{"compound": "gallium phosphide", "system": "Tc dopant on a Ga site, lowest-energy configuration for each charge state", "method": "HSE", "remark": "it may have changed its form; not checked against measurements", "E_form(ε = +1%) − E_form(ε = 0), uniaxial σ ∥ [110], q = -1, EF = EV, lowest-energy orientation [meV]": -74}